Simulation summary

1. interstitial C at the Σ3 (111)[1-10] symmetric tilt grain boundary in fluorite NiSi2, interstitial site of lowest energy, 1 impurity atom per 0.88 nm²: DFT-r2SCAN (remark: not checked against measurements) solute segregation energy from a bulk interstitial position in NiSi2 (negative for binding) -1.12 eV
2. AlN(0001) with three NH2 and one NH3 per four surface Al atoms, reaction N-H* + MoOF4 → N-MoOF3* + HF, cell footprint 1.00 nm²: ωB97M-V//r²SCAN+rVV10 (remark: r2SCAN+rVV10 missed its lab check on barriers; an unconfirmed saddle; includes a surface proton's move; other bonds change too; the polar slab has an unscreened field; the saddle may be that of another motion) activation barrier from the adsorbed state 0.79 eV
3. gaseous PH2(OSiMe3), name: (trimethylsiloxy)phosphine: binary-encounter-Bethe (BEB) theory on Hartree-Fock orbitals with an ωB97M-V threshold (remark: not checked against measurements) peak total electron-impact ionisation cross-section 16.7 Å², electron energy at the ionization cross section maximum 73 eV
4. CrB-type YSi (space group Cmcm), r2SCAN structure, axes c < a < b: HSE06 + Boltzmann transport with a constant mean free path (remark: not checked against measurements) [ρ(B) − ρ(0)]/ρ(0) (orbital, B ⊥ J, mean of three axes, Bλ = 100 T nm) 0.63 %, [ρ(B) − ρ(0)]/ρ(0) (orbital, B ⊥ J, mean of three axes, Bλ = 1000 T nm) 29 %, orbital Δρ∥/ρ0 averaged over three axes at Bℓ = 100 T·nm 0.34 %, orbital Δρ∥/ρ0 averaged over three axes at Bℓ = 1000 T·nm 16 %
5. Si2N2O (space group No. 36), V_Si center, total spin moment of 0 μB in the -2 charge state and 1 μB in the -3 charge state, with a metastable structure in the -2 charge state: HISS ΔQ (-2/-3) 7.06 amu^½ Å, peak atomic displacement for the -2/-3 charge-state pair 0.88 angstrom
6. Ni diffusion in the fcc Ag matrix, away from grain boundaries: RPBE (remark: the same calculation in r2SCAN missed its lab check) Em of the substitutional Ni–Ag vacancy pair 0.82 eV, migration barrier of the Ni interstitial or interstitialcy 0.45 eV
7. second TS in the aqueous Ga-Sb bond-breaking reaction between HBr and the GaCl2(H2O)-SbH2 cluster model of GaSb, 3 further explicit waters, etchant at 1 mol/L, its parts already together, a path on which the metal first binds the new group; at this point: H transfer: B3LYP-D4/C-PCM Ga–Sb(leaving group) distance 2.631 angstrom, imaginary frequency (absolute value) 498 cm^-1
8. amorphous phase of InGaZnO4 (3 K/ps quench), Zn atom (neighbours O at 1.92, 1.93 and 2.12 Å; H at 1.63 Å; nearest metal Ga at 3.03 Å; 1.63 Å from the defect) at interstitial H (charge -1; as H on metal; nearest metals Zn at 1.6 Å, In at 1.8 Å, In at 3.4 Å, In at 3.4 Å and Zn at 3.4 Å): HSE06 on r²SCAN geometries (remark: such values missed their lab check; a learned potential made the glass; usually not the lowest form at this charge; includes a lasting rearrangement of the glass) ⁶⁷Zn NQCC (C_Q) 24.6 MHz, EFG asymmetry parameter η 0.85
9. hydroxylated monoclinic HfO2(-111), with 2.3 terminal OH and 2.3 bridging OH per nm², adsorbed product of the step O-H* + Hf(OtBu)4 → O-Hf(OtBu)3* + tBuOH, coverage 0.76 per nm²: r²SCAN on r²SCAN+rVV10 geometries (remark: the product may have lower forms) vacuum-level shift upon adsorption (vs. the adsorbate-free surface) -0.96 eV
10. the 180° domain wall on (11-20) in wurtzite SiC, the armchair inversion boundary, at +4% biaxial strain across the polar axis: r²SCAN+rVV10 (remark: not checked against measurements; small changes of the gap are unreliable) computed band gap (of a single domain, on the supercell's k-mesh) 2.57 eV, computed band gap (with the walls, on the supercell's k-mesh) 2.50 eV, valence band edge relative to the single-domain value 0.09 eV, conduction band edge energy referenced to the single-domain conduction band edge 0.02 eV
11. gaseous CuF(OH), name: fluoro(hydroxo)copper: ωB97M-V without VV10//ωB97X-D3(BJ) (remark: not checked against measurements) orientationally averaged static electronic polarizability 5.18 Å³
12. β-Ga2O3 (space group C2/m) doped with 3.2×10²¹ cm⁻³ Cl (5.56% substitution on the O sublattice), periodic array of neutral dopants, site beside 3 Ga (1 of them tetrahedral), at the undoped r2SCAN lattice, no spin-orbit coupling: TASK on r²SCAN geometries (remark: not checked against measurements) number of free electrons donated by each dopant atom 1
13. subsurface interstitial N under the ferromagnetic Co(0001) surface, 2.1 N atoms/nm², most stable site up to 2.15 Å deep: rev-vdW-DF2 largest atomic displacement in the host lattice 0.19 angstrom, energy penalty for host lattice deformation 0.59 eV
14. one He atom on free-standing graphene with a six-atom hole (one ring) whose 6 rim atoms are replaced by O: transition-state theory on HSE06-D3(BJ) on r²SCAN+rVV10 geometries (remark: not checked against measurements; rough, by a factor of ten or more; no tunnelling) log10 of the permeation rate per pore in s⁻¹ from the gas at 1 bar and 25 °C 7.7, log10 of the permeation rate per pore in s⁻¹ from the gas at 1 bar and 400 °C 7.9
15. SiF3I adsorbate on the silicon-terminated (112) face of tetragonal-phase MoSi2: detailed balance with unit sticking on r²SCAN+rVV10//rev-vdW-DF2 (remark: the same calculation in rev-vdW-DF2 missed its lab check on binding energies) log10 of the rate constant for desorption in s⁻¹ at 200 °C 12.5, log10 of the rate constant for desorption in s⁻¹ at 300 °C 13.1, log10 of the rate constant for desorption in s⁻¹ at 400 °C 13.4
16. outward diffusion of F at the Si-terminated CoSi2(111) surface, 2.0 F atoms/nm², from its most stable site up to 2.58 Å deep to that on the surface: RPBE on rescaled rev-vdW-DF2 geometries (remark: not checked against measurements; the thin clean slab is slightly more stable with its upper planes slid; the saddle leads to a state with a displaced host atom) Ea (overall, without ZPE) 0.81 eV